Relaxed structures from a DFT study of interstitial O near the interface of Al2O3 on GaN(0001)

They can include metastable forms and reference structures, such as a clean host or a free molecule. Learned potentials proposed many of the starting structures, and made any amorphous part.

A periodic cell (Al52Ga75H4N75O80, charge -2), relaxed in r2SCAN:
286
Lattice="11.4785 0 0 -0.4415 11.47 0 -0.3313 -0.3754 23.6772" pbc="T T T"
N 3.439 0.899 0.003
N 5.606 3.256 0.016
N 8.764 2.46 0.124
N 10.976 4.787 0.085
N 7.882 5.497 0.051
N 0.793 10.105 0.063
N 6.548 0.181 0.233
N 0.347 1.685 0.201
N 2.523 3.984 0.164
N 4.787 6.274 0.218
N 6.985 8.554 0.155
N 3.922 9.371 0.191
N 1.703 7.067 0.268
N 10.062 7.833 0.305
N 9.149 10.885 0.284
Ga 5.169 1.495 0.679
Ga 2.166 2.183 0.73
Ga 7.374 3.741 0.673
Ga 2.56 10.632 0.732
Ga 8.31 0.738 0.845
Ga 10.5 3.021 0.75
Ga 4.317 4.484 0.764
Ga 1.229 5.25 0.8
Ga 9.604 5.996 0.781
Ga 6.578 6.753 0.776
Ga 3.505 7.577 0.815
Ga 0.363 8.364 0.824
Ga 5.684 9.828 0.81
Ga 10.961 11.342 0.793
Ga 8.697 9.08 0.884
N 5.198 1.45 2.677
N 2.12 2.201 2.702
N 10.519 2.982 2.716
N 7.411 3.736 2.683
N 4.319 4.498 2.737
N 9.63 6.018 2.745
N 6.551 6.795 2.745
N 2.553 10.63 2.711
N 10.959 11.383 2.743
N 8.299 0.699 2.778
N 1.235 5.275 2.752
N 3.451 7.572 2.764
N 0.369 8.339 2.769
N 8.737 9.096 2.811
N 5.663 9.863 2.759
Ga 3.445 0.94 3.344
Ga 5.653 3.224 3.332
Ga 6.519 0.192 3.36
Ga 0.361 1.704 3.358
Ga 8.743 2.494 3.357
Ga 2.557 3.985 3.356
Ga 10.955 4.756 3.382
Ga 7.859 5.506 3.351
Ga 4.778 6.282 3.353
Ga 1.687 7.053 3.388
Ga 10.075 7.806 3.375
Ga 6.969 8.576 3.398
Ga 3.882 9.366 3.361
Ga 0.807 10.122 3.391
Ga 9.189 10.89 3.39
N 6.527 0.189 5.313
N 3.434 0.946 5.306
N 0.357 1.703 5.318
N 8.753 2.478 5.317
N 5.654 3.233 5.299
N 2.549 3.994 5.319
N 10.954 4.756 5.338
N 7.862 5.524 5.306
N 4.771 6.299 5.314
N 1.676 7.051 5.341
N 10.074 7.813 5.33
N 6.976 8.595 5.343
N 3.877 9.366 5.318
N 0.795 10.116 5.341
N 9.196 10.889 5.34
Ga 8.299 0.691 5.946
Ga 5.196 1.455 5.943
Ga 7.42 3.746 5.941
Ga 4.322 4.509 5.922
Ga 6.543 6.801 5.942
Ga 3.445 7.577 5.946
Ga 5.644 9.876 5.949
Ga -0.077 -0.073 5.983
Ga 2.115 2.214 5.968
Ga 10.518 2.972 5.972
Ga 1.236 5.269 5.983
Ga 9.622 6.031 5.955
Ga 0.355 8.329 5.975
Ga 8.756 9.097 5.958
Ga 2.557 10.639 5.967
N -0.064 -0.076 7.938
N 8.3 0.682 7.895
N 5.182 1.458 7.889
N 2.106 2.222 7.929
N 10.525 2.963 7.928
N 7.426 3.75 7.888
N 4.317 4.523 7.869
N 9.615 6.029 7.9
N 6.554 6.82 7.885
N 3.438 7.587 7.895
N 0.355 8.324 7.927
N 8.772 9.099 7.905
N 5.639 9.886 7.894
N 2.545 10.645 7.914
N 1.226 5.272 7.951
Ga 6.522 0.206 8.535
Ga 8.745 2.462 8.531
Ga 5.646 3.246 8.487
Ga 4.782 6.312 8.483
Ga 6.986 8.623 8.502
Ga 3.871 9.377 8.537
Ga 9.199 10.89 8.549
Ga 3.424 0.951 8.58
Ga 0.361 1.695 8.619
Ga 2.575 3.997 8.556
Ga 10.912 4.76 8.569
Ga 7.856 5.535 8.555
Ga 1.687 7.067 8.566
Ga 10.071 7.794 8.568
Ga 0.801 10.097 8.592
N 5.645 3.264 10.402
N 4.801 6.334 10.402
N 6.995 8.674 10.429
N 6.503 0.243 10.473
N 3.393 0.96 10.532
N 8.743 2.459 10.463
N 2.6 4.01 10.525
N 10.877 4.755 10.524
N 7.829 5.537 10.512
N 1.71 7.053 10.537
N 10.068 7.758 10.51
N 3.857 9.398 10.478
N 0.81 10.047 10.544
N 9.218 10.897 10.485
N 0.361 1.681 10.609
Ga 7.398 3.727 11.049
Ga 1.213 5.255 11.033
Ga 5.172 1.52 11.127
Ga 10.472 2.953 11.141
Ga 4.397 4.566 11.056
Ga 6.535 6.876 11.074
Ga 3.501 7.6 11.079
Ga 8.78 9.117 11.064
Ga 5.644 9.926 11.056
Ga -0.068 -0.148 11.217
Ga 8.288 0.675 11.156
Ga 2.129 2.255 11.245
Ga 0.341 8.261 11.214
Ga 2.538 10.644 11.2
Ga 9.553 6.022 11.285
H 8.329 0.602 12.687
O 0.92 5.144 12.827
O 6.666 7.404 12.824
O 4.899 1.865 12.891
O 7.319 3.365 12.866
O 4.824 4.748 12.885
O 3.954 7.503 12.855
O 9.095 8.995 12.889
O 5.369 9.986 12.877
O -0.267 10.866 13.006
O 1.811 2.556 13.093
O 10.354 3.01 13.06
O 9.069 6.104 13.132
O 0.201 7.961 13.078
O 2.567 10.906 13.081
Al 5.602 3.255 13.726
Al 8.22 7.681 13.687
Al 0.421 3.693 13.822
Al 5.349 8.361 13.812
Al 8.704 2.887 13.883
Al 4.091 6.046 13.879
Al 10.615 9.351 13.929
Al 4.181 10.855 13.915
Al 0.781 6.504 14.033
Al 1.55 -0.144 14.252
Al 2.721 2.507 14.645
O 2.5 6.032 14.608
O 8.588 1.312 14.735
O -0.323 5.11 14.85
O 6.973 8.623 14.867
O 5.445 0.46 15.028
O 4.135 3.538 14.951
Al 9.351 5.692 14.958
O 5.164 6.847 14.994
O 4.219 9.376 14.954
O 0.297 0.905 15.089
O 9.516 7.565 15.094
O 0.654 9.819 15.074
O 6.619 2.959 15.239
O 8.939 3.977 15.2
O 9.427 10.23 15.171
O 2.913 0.84 15.253
Al 10.066 0.49 15.358
O 1.258 3.213 15.456
Al 6.96 1.145 15.609
O 0.656 7.225 15.651
O 7.55 5.906 15.786
Al 7.96 9.636 15.956
Al 6.507 7.307 16.141
Al 7.468 4.173 16.344
Al 2.26 6.462 16.318
Al 0.847 8.766 16.414
Al 4.414 0.849 16.515
Al -0.076 4.87 16.635
O 7.22 11.086 16.558
Al 0.521 1.889 16.663
Al 4.443 3.962 16.656
Al 4.012 9.121 16.658
O 10.24 1.255 16.91
O 2.511 8.201 16.922
O 9.888 5.799 16.977
Al 9.626 7.571 16.996
O 3.508 5.38 17.118
O 7.995 8.289 17.114
O 6.086 1.408 17.212
O 3.796 2.424 17.297
O 5.306 8.038 17.338
O 5.978 4.435 17.419
O 10.85 8.842 17.416
O 3.888 10.736 17.407
O 1.207 5.609 17.492
O -0.236 3.375 17.555
O 8.534 3.798 17.8
Al 7.07 0.338 18.11
O 1.409 1.356 18.108
Al 9.576 2.413 18.058
Al 9.1 5.321 18.718
O 8.433 1.159 18.796
Al 2.644 5.409 18.769
Al 3.436 2.427 19.042
O 9.727 7.182 18.998
O 1.915 10.039 18.96
Al 5.053 7.582 19.057
Al 10.285 9.281 19.086
Al 5.862 4.648 19.231
O 5.798 10.716 19.211
Al 1.507 0.061 19.314
O 2.167 3.722 19.257
Al 3.786 10.566 19.304
O -0.634 10.979 19.318
Al 0.326 3.38 19.401
O 4.537 5.929 19.375
O 8.66 10.07 19.359
O 3.788 8.682 19.538
O 10.535 2.128 19.577
O 10.706 4.893 19.572
O 1.669 6.689 19.602
Al 9.822 0.439 19.679
O 3.378 0.755 19.669
O 4.919 3.213 19.731
O 7.54 5.2 19.715
Al -0.167 6.659 19.849
Al 1.96 8.452 19.759
Al 7.045 9.646 19.822
O 6.496 8.017 19.927
O 0.101 8.526 20.084
O 1.496 -0.145 21.256
O 0.576 3.542 21.318
O 3.882 10.626 21.315
O 9.295 0.592 21.424
O 6.732 2.07 21.435
O 3.429 2.339 21.63
Al 5.25 2.954 21.595
O 8.963 3.843 21.592
O 5.809 4.794 21.552
Al 7.61 5.125 21.641
O 2.972 5.17 21.568
O 10.804 6.327 21.584
O 1.991 8.673 21.573
O 7.207 9.733 21.609
Al 3.153 0.511 21.679
O 8.041 6.912 21.742
Al 10.635 4.504 21.829
O 4.841 7.631 21.794
O 10.019 9.263 21.776
Al 0.46 9.653 21.778
Al 8.365 2.118 21.904
Al 6.629 8.04 21.872
Al 2.247 3.671 21.95
Al 4.444 5.891 22.002
Al 3.658 8.998 21.989
Al 8.726 10.447 22.136
Al 9.645 7.526 22.152
H 6.247 -0.211 22.888
H 0.03 1.282 22.856
H 1.393 6.7 22.924

A periodic cell (Al52Ga75H4N75O80), relaxed in r2SCAN:
286
Lattice="11.4785 0 0 -0.4415 11.47 0 -0.3313 -0.3754 23.6772" pbc="T T T"
N 7.864 5.501 0.04
N 0.795 10.092 0.035
N 8.742 2.46 0.108
N 2.527 4.009 0.089
N 10.954 4.791 0.122
N 6.541 0.176 0.229
N 0.338 1.692 0.189
N 4.751 6.267 0.163
N 1.686 7.066 0.249
N 6.966 8.556 0.151
N 3.908 9.369 0.188
N 10.048 7.835 0.29
N 9.157 10.889 0.289
Ga 5.161 1.488 0.673
Ga 2.159 2.197 0.704
Ga 7.357 3.74 0.671
Ga 2.547 10.63 0.741
Ga 8.301 0.736 0.847
Ga 10.476 3.014 0.764
Ga 4.315 4.474 0.751
Ga 1.224 5.248 0.8
Ga 9.578 6.008 0.801
Ga 6.556 6.753 0.769
Ga 3.485 7.576 0.812
Ga 0.345 8.362 0.83
Ga 5.672 9.831 0.823
Ga 10.969 11.341 0.795
Ga 8.687 9.083 0.885
N 5.186 1.448 2.663
N 2.113 2.208 2.673
N 10.503 2.978 2.716
N 7.396 3.734 2.672
N 4.308 4.495 2.714
N 1.228 5.27 2.743
N 6.53 6.792 2.729
N 2.541 10.628 2.707
N 10.956 11.381 2.738
N 8.288 0.698 2.774
N 9.613 6.02 2.752
N 3.438 7.567 2.752
N 0.355 8.336 2.766
N 8.724 9.095 2.807
N 5.649 9.86 2.759
Ga 3.432 0.942 3.34
Ga 5.641 3.221 3.331
Ga 6.508 0.19 3.363
Ga 0.354 1.704 3.355
Ga 8.728 2.491 3.364
Ga 2.549 3.982 3.358
Ga 10.943 4.754 3.383
Ga 7.84 5.503 3.355
Ga 4.762 6.278 3.356
Ga 1.674 7.05 3.39
Ga 10.06 7.808 3.386
Ga 6.955 8.572 3.4
Ga 3.869 9.362 3.366
Ga 0.797 10.118 3.399
Ga 9.18 10.89 3.391
N 6.517 0.185 5.313
N 3.422 0.942 5.3
N 0.348 1.701 5.313
N 8.741 2.476 5.32
N 5.642 3.228 5.293
N 2.539 3.989 5.318
N 10.943 4.753 5.337
N 7.846 5.52 5.307
N 4.757 6.294 5.311
N 1.663 7.048 5.34
N 10.061 7.812 5.337
N 6.963 8.59 5.342
N 3.864 9.361 5.318
N 0.783 10.113 5.344
N 9.185 10.888 5.338
Ga 5.185 1.45 5.943
Ga 7.407 3.741 5.946
Ga 4.313 4.503 5.926
Ga 6.529 6.798 5.946
Ga 3.431 7.572 5.948
Ga 11.39 -0.075 5.984
Ga 8.288 0.687 5.952
Ga 2.104 2.208 5.972
Ga 10.508 2.967 5.974
Ga 1.224 5.266 5.984
Ga 9.608 6.026 5.956
Ga 0.343 8.327 5.981
Ga 8.741 9.099 5.962
Ga 5.631 9.872 5.952
Ga 2.545 10.635 5.97
N -0.077 -0.079 7.94
N 8.291 0.676 7.904
N 5.172 1.45 7.89
N 2.096 2.212 7.936
N 10.518 2.958 7.935
N 7.415 3.741 7.895
N 4.311 4.513 7.873
N 9.601 6.023 7.906
N 6.538 6.815 7.891
N 3.424 7.579 7.899
N 0.341 8.323 7.937
N 8.755 9.102 7.91
N 5.625 9.881 7.899
N 2.534 10.637 7.92
N 1.216 5.268 7.958
Ga 6.513 0.2 8.54
Ga 8.738 2.456 8.536
Ga 5.638 3.232 8.493
Ga 2.568 3.989 8.548
Ga 4.766 6.304 8.486
Ga 6.971 8.619 8.506
Ga 3.858 9.367 8.543
Ga 3.419 0.941 8.582
Ga 0.35 1.683 8.629
Ga 10.902 4.755 8.569
Ga 7.838 5.528 8.552
Ga 1.674 7.066 8.567
Ga 10.049 7.795 8.558
Ga 0.787 10.102 8.595
Ga 9.192 10.889 8.564
N 5.64 3.241 10.417
N 4.778 6.32 10.411
N 6.978 8.666 10.439
N 6.496 0.238 10.482
N 3.393 0.943 10.541
N 8.746 2.455 10.473
N 2.597 3.999 10.522
N 10.872 4.756 10.54
N 7.806 5.529 10.518
N 10.039 7.764 10.505
N 3.843 9.377 10.489
N 9.217 10.897 10.509
N 0.353 1.662 10.632
N 1.685 7.056 10.554
N 0.794 10.057 10.557
Ga 4.395 4.547 11.047
Ga 1.216 5.245 11.007
Ga 5.163 1.502 11.143
Ga 10.474 2.946 11.145
Ga 7.395 3.712 11.053
Ga 6.51 6.873 11.068
Ga 3.482 7.584 11.099
Ga 8.757 9.124 11.074
Ga 5.628 9.922 11.056
Ga 8.281 0.672 11.168
Ga 2.127 2.237 11.227
Ga 9.527 6.027 11.248
Ga 0.308 8.282 11.173
Ga 2.532 10.627 11.206
Ga -0.076 -0.165 11.282
H 8.317 0.609 12.701
O 0.98 5.14 12.837
O 6.601 7.376 12.839
O 4.887 1.816 12.937
O 7.346 3.336 12.873
O 4.882 4.695 12.886
O 3.936 7.442 12.886
O 9.022 9.024 12.913
O 5.339 9.996 12.875
O 0.057 7.995 13.05
O 1.857 2.563 13.073
O 10.403 3.02 13.085
O 9.077 6.146 13.135
O -0.263 10.794 13.091
O 2.555 10.859 13.089
Al 5.64 3.216 13.738
Al 8.159 7.69 13.655
Al 0.492 3.667 13.812
Al 0.473 6.496 13.837
Al 5.302 8.398 13.819
Al 8.744 2.882 13.89
Al 4.228 6.003 13.87
Al 4.179 10.928 13.92
Al 10.538 9.299 14.009
Al 1.145 11.174 14.311
Al 2.783 2.446 14.606
O 1.967 6.981 14.686
O 8.658 1.312 14.753
O -0.345 5.225 14.847
O 2.703 5.662 14.833
O 6.987 8.632 14.858
O 5.535 0.452 15.048
O 4.144 3.556 15.004
Al 9.283 5.717 14.952
O 4.234 9.429 14.967
O 5.129 6.888 15.058
O 9.67 7.597 15.098
O 0.411 0.804 15.183
O 3.023 0.776 15.228
O 6.659 2.946 15.236
O 8.963 3.989 15.202
O 0.731 9.665 15.228
O 9.448 10.243 15.22
Al 10.142 0.498 15.378
O 1.297 3.177 15.412
Al 7.03 1.155 15.614
O 7.515 5.919 15.662
Al 7.969 9.644 15.96
Al 6.527 7.33 16.139
Al 7.451 4.19 16.314
Al 4.496 0.842 16.516
Al 2.38 6.467 16.509
Al -0.191 4.994 16.644
O 7.267 11.095 16.584
Al 0.59 1.946 16.665
Al 4.343 3.969 16.741
Al 4.055 9.146 16.66
O 10.306 1.37 16.884
O 2.573 8.197 16.925
Al 1.005 9.167 16.894
O 9.71 5.808 16.965
Al 9.651 7.596 17.027
O 0.763 6.328 17.059
O 7.995 8.26 17.079
O 6.144 1.438 17.228
O 3.804 2.372 17.29
O 5.925 4.513 17.38
O 5.336 8.063 17.351
O 10.804 8.888 17.43
O -0.112 3.489 17.539
O 3.259 5.228 17.455
O 3.964 10.747 17.461
O 8.498 3.802 17.793
Al 9.586 2.459 18.049
Al 7.151 0.379 18.105
O 1.497 1.388 18.126
O 1.567 9.885 18.492
Al 9.058 5.353 18.706
O 8.49 1.2 18.792
Al 3.3 2.331 18.984
O 9.713 7.223 18.995
Al 5.072 7.682 19.067
Al 10.274 9.294 19.115
Al 1.524 -0.009 19.231
Al 5.891 4.644 19.212
O 2.118 3.678 19.344
O 8.678 10.113 19.341
O 5.902 10.796 19.26
O -0.634 11.01 19.322
Al 0.3 3.458 19.418
Al 2.929 5.323 19.371
O 4.659 6.019 19.45
O 3.754 8.82 19.442
Al 4.085 10.658 19.362
O 10.568 2.177 19.547
O 10.697 4.949 19.473
O 1.693 6.647 19.515
O 3.395 0.615 19.608
Al 9.858 0.49 19.691
O 4.802 3.278 19.677
O 7.535 5.214 19.711
Al 1.95 8.45 19.651
Al -0.174 6.66 19.807
O 6.503 8.093 19.938
Al 7.111 9.688 19.869
O 0.12 8.505 20.076
O 1.575 -0.263 21.149
O 6.727 2.084 21.347
O 0.538 3.623 21.328
O 3.052 5.123 21.307
O 3.979 10.633 21.332
O 9.315 0.619 21.423
O 5.811 4.77 21.536
O 2.04 8.67 21.475
O 3.402 2.29 21.558
Al 5.238 2.942 21.561
O 8.96 3.857 21.584
O 10.791 6.324 21.557
O 7.242 9.757 21.638
Al 3.166 0.464 21.683
Al 7.605 5.133 21.655
O 8.026 6.922 21.728
O 4.833 7.648 21.75
O 10.026 9.264 21.739
Al 0.475 9.598 21.763
Al 8.346 2.13 21.894
Al 2.236 3.645 21.881
Al 10.606 4.526 21.913
Al 6.634 8.068 21.889
Al 4.481 5.899 21.973
Al 3.668 9.011 22.008
Al 9.635 7.527 22.14
Al 8.763 10.473 22.151
H -0.011 1.295 22.845
H 6.242 -0.226 22.885
H 1.349 6.717 22.905
N 3.093 0.516 23.656
N 5.261 2.869 23.652

A periodic cell (Al52Ga75H4N75O80, charge +1, net moment 1 μB), relaxed in r2SCAN:
286
Lattice="11.4785 0 0 -0.4415 11.47 0 -0.3313 -0.3754 23.6772" pbc="T T T"
N 7.871 5.495 0.042
N 0.813 10.082 0.021
N 8.751 2.455 0.109
N 2.534 4.008 0.099
N 10.962 4.789 0.125
N 4.759 6.271 0.149
N 6.55 0.172 0.232
N 0.349 1.687 0.189
N 1.693 7.061 0.249
N 6.966 8.551 0.151
N 3.914 9.361 0.201
N 10.056 7.832 0.292
N 9.172 10.884 0.294
Ga 5.171 1.485 0.678
Ga 2.168 2.193 0.709
Ga 7.367 3.736 0.678
Ga 10.484 3.009 0.768
Ga 4.325 4.474 0.753
Ga 1.228 5.245 0.81
Ga 9.584 6.004 0.807
Ga 6.563 6.745 0.773
Ga 3.489 7.564 0.821
Ga 0.353 8.357 0.832
Ga 5.683 9.831 0.835
Ga 2.551 10.628 0.75
Ga 10.984 11.335 0.796
Ga 8.313 0.731 0.852
Ga 8.694 9.08 0.888
N 5.19 1.446 2.664
N 2.118 2.205 2.674
N 10.507 2.977 2.718
N 7.401 3.733 2.675
N 4.314 4.498 2.712
N 1.23 5.269 2.747
N 6.533 6.79 2.73
N 2.545 10.626 2.708
N 10.962 11.377 2.736
N 8.294 0.695 2.777
N 9.615 6.019 2.755
N 3.442 7.564 2.754
N 0.36 8.335 2.766
N 8.726 9.092 2.807
N 5.654 9.859 2.765
Ga 3.437 0.94 3.343
Ga 5.645 3.221 3.332
Ga 6.513 0.191 3.366
Ga 0.357 1.702 3.354
Ga 8.732 2.489 3.368
Ga 2.554 3.983 3.357
Ga 10.944 4.752 3.387
Ga 7.843 5.503 3.361
Ga 4.768 6.278 3.362
Ga 1.676 7.048 3.394
Ga 10.063 7.806 3.389
Ga 6.96 8.57 3.406
Ga 3.872 9.36 3.369
Ga 0.8 10.116 3.402
Ga 9.185 10.887 3.394
N 6.516 0.187 5.314
N 3.423 0.942 5.302
N 0.344 1.7 5.311
N 8.738 2.476 5.324
N 5.641 3.231 5.293
N 2.54 3.992 5.316
N 10.941 4.754 5.341
N 7.845 5.523 5.314
N 4.758 6.297 5.315
N 1.663 7.048 5.341
N 10.059 7.813 5.338
N 6.964 8.591 5.347
N 3.863 9.361 5.319
N 0.782 10.111 5.345
N 9.183 10.885 5.342
Ga 5.187 1.454 5.942
Ga 7.405 3.743 5.947
Ga 4.313 4.506 5.925
Ga 3.43 7.574 5.949
Ga 5.63 9.873 5.95
Ga 11.387 -0.076 5.983
Ga 8.287 0.687 5.953
Ga 2.099 2.21 5.96
Ga 10.506 2.968 5.974
Ga 1.223 5.267 5.982
Ga 9.608 6.029 5.96
Ga 6.528 6.802 5.953
Ga 0.341 8.325 5.98
Ga 8.742 9.097 5.971
Ga 2.543 10.634 5.969
N -0.085 -0.082 7.94
N 8.285 0.677 7.907
N 5.175 1.459 7.893
N 2.084 2.216 7.92
N 10.51 2.959 7.939
N 7.406 3.747 7.9
N 4.307 4.522 7.874
N 9.599 6.029 7.911
N 6.533 6.825 7.903
N 3.419 7.586 7.901
N 0.336 8.318 7.933
N 8.752 9.098 7.924
N 5.619 9.886 7.896
N 2.525 10.639 7.921
N 1.21 5.272 7.956
Ga 6.509 0.197 8.537
Ga 8.728 2.458 8.532
Ga 5.629 3.245 8.493
Ga 2.56 3.988 8.533
Ga 7.837 5.535 8.547
Ga 4.758 6.313 8.486
Ga 6.963 8.634 8.517
Ga 3.857 9.375 8.537
Ga 3.411 0.953 8.551
Ga 0.344 1.681 8.619
Ga 10.896 4.758 8.566
Ga 1.669 7.069 8.566
Ga 10.054 7.796 8.575
Ga 0.773 10.092 8.587
Ga 9.184 10.889 8.564
N 5.619 3.266 10.435
N 4.767 6.341 10.418
N 6.485 0.237 10.49
N 3.389 0.971 10.505
N 8.724 2.461 10.475
N 2.584 3.992 10.498
N 10.864 4.755 10.542
N 7.804 5.54 10.513
N 10.051 7.763 10.533
N 6.958 8.697 10.458
N 3.832 9.398 10.487
N 0.768 10.034 10.55
N 9.198 10.899 10.511
N 0.341 1.652 10.627
N 1.688 7.051 10.557
Ga 7.385 3.731 11.047
Ga 4.357 4.575 11.046
Ga 1.21 5.238 10.985
Ga 6.51 6.885 11.04
Ga 5.157 1.516 11.073
Ga 10.462 2.942 11.121
Ga 3.473 7.609 11.093
Ga 8.756 9.124 11.079
Ga 5.593 9.942 11.115
Ga 2.496 10.651 11.136
Ga 8.272 0.676 11.168
Ga 2.106 2.239 11.216
Ga 0.321 8.254 11.232
Ga 9.527 6.027 11.261
Ga -0.535 11.289 11.269
H 8.287 0.617 12.703
O 1.081 5.079 12.817
O 6.612 7.414 12.806
O 7.292 3.356 12.873
O 4.737 4.716 12.905
O 3.903 7.526 12.905
O 9.067 8.977 12.909
O 4.929 1.705 12.956
O 5.183 10.062 12.958
O 2.445 11.075 12.966
O 1.841 2.551 13.073
O 10.374 3.02 13.06
O 9.023 6.126 13.122
O -0.309 10.747 13.071
O 0.222 7.896 13.156
Al 4.536 -0.019 13.718
Al 5.604 3.258 13.741
Al 8.168 7.676 13.659
Al 5.365 8.38 13.747
Al 0.455 3.659 13.772
Al 8.718 2.892 13.87
Al 4.03 6.053 13.912
Al 0.825 6.415 13.926
Al 10.556 9.229 14.042
Al 1.08 11.199 14.223
Al 2.732 2.527 14.625
O 8.656 1.328 14.749
O -0.316 5.25 14.791
O 2.421 6.214 14.756
Al 9.32 5.727 14.903
O 6.961 8.628 14.851
O 4.109 3.621 14.995
O 5.12 6.841 15.026
O 3.448 10.029 14.989
O 5.578 0.406 15.084
O 0.416 0.836 15.149
O 3.106 0.875 15.146
O 9.635 7.618 15.085
O 6.634 2.958 15.233
O 8.98 3.996 15.18
O 0.693 9.69 15.19
O 9.441 10.243 15.209
O 4.396 9.156 15.301
Al 10.141 0.497 15.36
O 1.259 3.232 15.408
Al 7.053 1.161 15.628
O 7.526 5.917 15.637
Al 7.966 9.638 15.952
Al 6.514 7.295 16.131
Al 7.473 4.201 16.298
Al 4.533 0.848 16.521
Al 2.386 6.447 16.52
Al -0.189 4.981 16.593
O 7.291 11.096 16.596
Al 0.581 1.955 16.659
Al 4.381 3.971 16.733
O 10.314 1.372 16.868
O 9.719 5.805 16.943
O 0.738 6.363 16.943
O 2.506 8.184 16.86
Al 0.971 9.19 16.851
Al 9.636 7.592 17.01
O 7.98 8.255 17.07
Al 4.009 9.058 17.147
O 6.181 1.453 17.241
O 3.834 2.378 17.281
O 5.949 4.516 17.385
O 3.272 5.22 17.419
O 5.364 7.915 17.423
O 10.79 8.893 17.409
O -0.105 3.497 17.534
O 4.014 10.793 17.529
O 8.512 3.8 17.78
Al 9.606 2.461 18.046
Al 7.187 0.385 18.113
O 1.527 1.37 18.078
O 1.579 9.887 18.446
Al 9.067 5.351 18.691
O 8.519 1.21 18.802
Al 3.32 2.337 18.973
O 9.718 7.226 18.98
Al 10.28 9.293 19.099
Al 1.54 -0.007 19.208
Al 5.918 4.602 19.217
Al 5.144 7.606 19.156
O 3.789 8.823 19.212
O 2.128 3.675 19.316
O 8.698 10.122 19.34
O 5.943 10.813 19.29
O -0.613 11.007 19.301
Al 0.31 3.475 19.418
Al 2.932 5.309 19.38
Al 4.138 10.726 19.417
O 10.606 2.173 19.535
O 10.708 4.957 19.458
O 4.663 5.967 19.475
O 1.7 6.646 19.453
O 3.399 0.634 19.625
Al 1.945 8.451 19.603
Al 9.887 0.494 19.694
O 4.818 3.251 19.68
O 7.548 5.209 19.71
Al -0.179 6.662 19.801
Al 7.146 9.7 19.893
O 6.561 8.098 19.968
O 0.135 8.504 20.054
O 1.588 -0.276 21.134
O 6.738 2.071 21.348
O 0.552 3.637 21.32
O 3.042 5.126 21.304
O 3.984 10.603 21.306
O 9.343 0.62 21.424
O 2.086 8.67 21.409
O 5.821 4.759 21.537
O 3.407 2.294 21.57
Al 5.251 2.932 21.58
O 8.974 3.852 21.582
O 10.806 6.326 21.55
Al 3.161 0.469 21.686
Al 7.618 5.126 21.665
O 8.04 6.914 21.738
O 4.827 7.655 21.684
O 10.047 9.258 21.73
Al 0.493 9.589 21.748
O 7.265 9.765 21.657
Al 8.358 2.125 21.898
Al 2.241 3.645 21.9
Al 10.616 4.526 21.923
Al 6.659 8.073 21.906
Al 4.485 5.89 21.961
Al 3.674 9.005 22.048
Al 9.648 7.524 22.145
Al 8.793 10.476 22.159
H -0.004 1.292 22.845
H 6.263 -0.229 22.889
H 1.355 6.701 22.905
N 3.105 0.507 23.65
N 5.27 2.865 23.654
